Computed values

Task: estimate the r2SCAN meta-GGA result for FeCo2(10-10) surface [#164] (t_film = 10.2 Å).
Answer: E_vac − EF 4.21 eV

Task: estimate the HSE06 hybrid DFT result for the (100) surface of SrRhZn [P4/nmm] (9.0 Å film).
Answer: E_vac − EF 2.93 eV

Q: What does HSE06 hybrid DFT give for Co2ZnAl3(110) surface [#123] (t_film = 6.1 Å)?
A: The E_vac − EF is 4.55 eV.

Task: estimate the DFT (PBEsol) result for the (111) surface of Ra2Si [Fm-3m] (9.3 Å film) (remark: doubtful).
Answer: E_vac − EF 2.00 eV

Q: What does DFT-LDA give for Rh2CuAl8(010) surface [#12] (t_film = 6.8 Å)?
A: The E_vac − EF is 4.58 eV.

Q: What does BLYP give for CdSn3Se4(110) surface [#123] (t_film = 8.8 Å) (remark: doubtful)?
A: The E_vac − EF is 3.66 eV.

Q: What does r2SCAN meta-GGA give for Cu4Al3(11-20) surface [#160] (t_film = 6.8 Å)?
A: The E_vac − EF is 4.36 eV.

Q: What does HSE06 hybrid DFT give for CaYCu2Ge2(11-20) surface [#164] (t_film = 4.2 Å)?
A: The E_vac − EF is 3.21 eV.

Q: What does r2SCAN meta-GGA give for a freestanding sheet of Cu2VS4 [#111] (1 layer thick)?
A: The E_vac − EF is 6.16 eV.

Q: What does r2SCAN meta-GGA give for BaRhCu2(11-20) surface [#166] (t_film = 8.5 Å)?
A: The E_vac − EF is 3.21 eV.

Task: estimate the r2SCAN meta-GGA result for CoPt5Ni4(110) surface [#123] (t_film = 3.8 Å).
Answer: E_vac − EF 5.27 eV

Task: estimate the DFT (PBEsol) result for MgYNi2Ga2(11-20) surface [#164] (t_film = 4.2 Å).
Answer: E_vac − EF 3.90 eV

Task: estimate the WC result for Ti4MoNi(110) surface [#123] (t_film = 8.7 Å).
Answer: E_vac − EF 3.83 eV

Q: What does HSE06 hybrid DFT give for Ti2V2Mn(110) surface [#139] (t_film = 8.5 Å)?
A: The E_vac − EF is 4.77 eV.

Q: What does v2-sregTM give for MgAg2Cu(100) surface [#119] (t_film = 5.9 Å)?
A: The E_vac − EF is 4.12 eV.

Task: estimate the BEEF-vdW result for the (100) surface of AuAg4In [Cmmm] (4.1 Å film) (remark: doubtful: the k-mesh, or the interpolation on it, may be too coarse).
Answer: E_vac − EF 4.38 eV

Q: What does DFT (PBEsol) give for Ga on the Hg site in a sheet of CdHgTe2 (1-in-8 replacement) (remark: doubtful)?
A: The E_vac − EF is 4.39 eV.

Task: estimate the HSE12s result for a (010) film of MgCoGa2 (about 7 Å thick (on the ordered crystal's own axes), with Sn for the outermost Ga) (remark: doubtful: this k-mesh is coarse for a metal).
Answer: E_vac − EF 4.58 eV

Task: estimate the DFT-LDA result for IrCo4(101) surface [#139] (t_film = 7.6 Å).
Answer: E_vac − EF 4.42 eV

Q: What does v2-sregTM give for ZrPtZn2(110) surface [#216] (t_film = 8.9 Å)?
A: The E_vac − EF is 4.15 eV.

Task: estimate the HSE06 hybrid DFT result for the (0001) surface of Ca4Zn2Al [R-3m] (8.4 Å film).
Answer: E_vac − EF 2.56 eV

Q: What does HSE06 hybrid DFT give for Ag4Cu(110) surface [#47] (t_film = 4.5 Å)?
A: The E_vac − EF is 4.54 eV.

Q: What does r2SCAN+D3(BJ)-ATM give for the (10-10) surface of MgPdF6 [R-3] (7.2 Å film)?
A: The E_vac − EF is 8.97 eV.

Task: estimate the HSE06 hybrid DFT result for the (110) surface of AuInSb [F-43m] (11.8 Å film).
Answer: E_vac − EF 4.38 eV

Task: estimate the DFT-LDA result for SrPdGa2(11-20) surface [#166] (t_film = 4.3 Å).
Answer: E_vac − EF 3.39 eV

Q: What does r2SCAN meta-GGA give for the (100) surface of La2Sc2Bi2P [I4/mmm] (7.3 Å film)?
A: The E_vac − EF is 3.22 eV.

Q: What does r2SCAN meta-GGA give for Ca2Pd6Sb3(10-10) surface [#189] (t_film = 13.2 Å)?
A: The E_vac − EF is 3.96 eV.

Q: What does HSE06 hybrid DFT give for Nb2Co(101) surface [#140] (t_film = 3.8 Å)?
A: The E_vac − EF is 4.01 eV.

Task: estimate the HSE06 hybrid DFT result for Pd3Au(100) surface [#139] (t_film = 7.9 Å).
Answer: E_vac − EF 5.25 eV

Q: What does r2SCAN meta-GGA give for a (001)-oriented film of RuIr3Co (slab thickness of about 10 Å, indexed in the ordered cell, Ir atoms nearest the surface replaced with Ni) (remark: doubtful)?
A: The E_vac − EF is 4.78 eV.

Q: What does DFT (PBEsol) give for CrFeSi(110) surface [#216] (t_film = 16.8 Å)?
A: The E_vac − EF is 4.73 eV.

Q: What does MS-PBEl give for a (11-20)-oriented film of AlB2 (about 8 Å thick, with scandium in place of the outermost aluminum)?
A: The E_vac − EF is 3.68 eV.